Calculated properties

formula	symmetry	functional	result	experimental value
TaW	Pm-3m, #221	r2SCAN meta-GGA	ρ_calc 18.03 g/cc; E_hull (compound itself excluded from the hull) 9 meV per atom; cohesive energy 8.06 eV per atom; electronic DOS g(EF) 0.78 per eV per atom	-
Cu4Re6Te3S8	R-3c, #167	r2SCAN meta-GGA	ρ_calc 7.11 g/cc; E_hull (compound itself excluded from the hull) 13 meV per atom; cohesive energy 4.76 eV per atom	-
Sn4O3F2	R3, #146	r2SCAN+rVV10	ρ_calc 5.87 g/cc; E_hull (compound itself excluded from the hull) 143 meV per atom; cohesive energy 4.34 eV per atom	-
Ba2CdTaO6	Fm-3m	r2SCAN+D3	ρ_calc 7.57 g/cc; E_hull (compound itself excluded from the hull) 80 meV per atom; electronic DOS g(EF) 0.43 per eV per atom	-
cubic SrMoO3	Pm-3m, #221	r2SCAN meta-GGA	ρ_calc 6.07 g/cc; E_hull (compound itself excluded from the hull) -9 meV per atom; cohesive energy 5.81 eV per atom; electronic DOS g(EF) 0.28 per eV per atom	density = 6.12 g/cm³ (perovskite, from unit-cell volume)
Y2Ir3Ge5	P4mm, #99	r2SCAN meta-GGA	ρ_calc 10.19 g/cc; E_hull (compound itself excluded from the hull) 122 meV per atom; cohesive energy 5.56 eV per atom; electronic DOS g(EF) 0.38 per eV per atom	-
Bi4Sc2In6Ga4O21	Cm, #8	r2SCAN meta-GGA	ρ_calc 7.13 g/cc; E_hull (compound itself excluded from the hull) 96 meV per atom	-
La3MnON4	I4/mcm, #140	r2SCAN+U	ρ_calc 6.87 g/cc; E_hull (compound itself excluded from the hull) 8 meV per atom	-